Simulation summary

W-Ir-Cu-Ni compound W2Ir4CuNi (space group P4/nmm, tetragonal), (001)-plane biaxial strain: +3%, cell clamped out of plane / r2SCAN / density of states N(E) averaged over approximately EF ± 0.4 eV: 0.651 states/eV per atom / ΔE vs. the undeformed cell: 49.11 meV/atom / avg. in-plane stress (+ = tension): 17.74 GPa